Simulation summary

Compound  Case  Theory  Remark  Result
amorphous Al2O3 with 7.2 OH per nm², carrying the product of O-H* + Ru(acac)2(CO)2 → O-Ru(acac)(CO)2* + Hacac  H2 adsorbed, lateral cell area: 2.22 nm²  r2SCAN+rVV10  one patch of a glass that a learned potential made; the slab has a lower form  change in the cell's dipole moment on adsorption (positive if its positive end points outward) 0.58 e Å; zero-point correction to the adsorption energy 0.17 eV; harmonic entropy of adsorption (250 °C, 1 bar) -123 J/(mol K)
TiN(111) with the next layer's N sites all occupied by O, H on one in three O, and the product of MoO₂Br₂ reacting at O-H* to give O-MoO₂Br* and HBr  H2 adsorbed, lateral cell area: 0.93 nm²  r2SCAN+rVV10  the reference surface relaxed to a lower form  change in the cell's dipole moment on adsorption (positive if its positive end points outward) -0.02 e Å; change in work function on adsorption 0.03 eV; zero-point correction to the adsorption energy 0.04 eV; harmonic entropy of adsorption (250 °C, 1 bar) -58 J/(mol K)
wurtzite CoO(0001) with 5.7 bridging OH per nm² (a model of cobalt's native oxide), carrying the product of MoO2Cl2 → MoO2Cl* + Cl*  H2 adsorbed, 1.40 nm² cell  r2SCAN+rVV10  -  change in the cell's dipole moment on adsorption (positive if its positive end points outward) 0.45 e Å; zero-point correction to the adsorption energy 0.05 eV; harmonic entropy of adsorption (250 °C, 1 bar) -73 J/(mol K)
Ru (0001), bare  H2 adsorbed on a full inhibitor layer of isopropanol (bound by iPrOH → C3H7O* + ½ H2; 3.8 per nm²), lateral cell area: 1.57 nm²  r2SCAN+rVV10  the adsorbed molecule has a nearly broken bond  change in the cell's dipole moment on adsorption (positive if its positive end points outward) 0.02 e Å; change in work function on adsorption -0.04 eV; zero-point correction to the adsorption energy 0.07 eV; harmonic entropy of adsorption (250 °C, 1 bar) -111 J/(mol K)